Calculated properties

compound, system, theory, remark, Zn 1s BE shift (initial state only) vs. mean Zn BE of the defect-free film [eV], "Zn 1s binding energy shift without final-state effects, relative to the same atom in the absence of the defect [eV]"
reduced-density amorphous InGaZnO4 (ρ = 5.53 g cm⁻³), "Zn atom (bonded to 3 O; to 4 O without the defect; 3.30 Å from the defect) at interstitial H (charge -1; as H on metal; nearest metals Ga at 1.7 Å, Zn at 1.8 Å, Zn at 2.1 Å, Zn at 3.3 Å and Ga at 3.7 Å)", r²SCAN, "not checked against measurements; a learned potential made the glass; usually not the lowest form at this charge; includes a lasting rearrangement of the glass; without the cell's charged background, about 0.2 eV higher per unit of positive charge; with the core hole its sign may differ", 0.74, 0.76